Calculated properties

At the PBEsol level, Pb4Zn4Se2Te3S3 [Pm] (remark: doubtful: the result may have an error that comes from the set-up or the analysis) shows an average first-shell bond length around the Zn site of 2.847 Å.
At the r²SCAN+D3(BJ) level, monoclinic ZnN3 [P21/c, no. 14] shows an average first-shell bond length around the Zn site of 2.111 Å.